DFT results

Formula  Symmetry  Functional  Result
Rb2AgInBr5Cl  I4mm  PBEsol  crystallographic density Dx 4.409 g/cm^3; mean nearest-neighbor separation 2.862 Å; a 7.682 Å; unit cell dimension c 10.57 Å; average distance between Br and its 2 nearest neighbours 2.717 Å; average distance between Cl and its 2 nearest neighbours 2.573 Å
AlHfZrNbO8  I-4  r²SCAN  crystallographic density Dx 6.796 g/cm^3; mean nearest-neighbor separation 1.891 Å; a 4.937 Å; unit cell dimension c 10.38 Å; average distance between Zr and its 8 nearest neighbours 2.211 Å; average distance between Hf and its 8 nearest neighbours 2.180 Å
ZrGeSi2N4O2  P1  PBEsol  crystallographic density Dx 3.743 g/cm^3; mean nearest-neighbor separation 1.734 Å; a 5.146 Å; cell parameter along the b axis 5.505 Å; unit cell dimension c 5.508 Å; average distance between Ge and its 4 nearest neighbours 1.817 Å
Ga3AlIn2Sb6  Cm  r²SCAN  crystallographic density Dx 6.665 g/cm^3; mean nearest-neighbor separation 2.840 Å; a 6.339 Å; cell parameter along the b axis 17.02 Å; unit cell dimension c 6.367 Å; conventional unit cell angle β 119.8 °
Ga3AlO6  R3  PBEsol  crystallographic density Dx 5.861 g/cm^3; mean nearest-neighbor separation 1.907 Å; a 4.944 Å; unit cell dimension c 13.34 Å; average distance between Ga and its 6 nearest neighbours 2.003 Å
Mg3ZnSi4N8  P1  PBEsol  crystallographic density Dx 3.567 g/cm^3; mean nearest-neighbor separation 1.823 Å; a 5.004 Å; cell parameter along the b axis 5.266 Å; unit cell dimension c 6.408 Å; average distance between Mg and its 4 nearest neighbours 2.086 Å
SiGeN2O  Cc  r²SCAN  crystallographic density Dx 3.751 g/cm^3; mean nearest-neighbor separation 1.692 Å; a 9.127 Å; cell parameter along the b axis 5.634 Å; unit cell dimension c 4.984 Å; conventional unit cell angle β 90.74 °
Y3AsP2  Immm  PBEsol  crystallographic density Dx 4.949 g/cm^3; mean nearest-neighbor separation 2.806 Å; a 3.994 Å; cell parameter along the b axis 5.654 Å; unit cell dimension c 11.99 Å; average distance between As and its 6 nearest neighbours 2.850 Å